Simulation summary

Ca2Co12P7 [No. 174]
functional: r2SCAN
interband ε2 averaged over 800–2500 nm: 36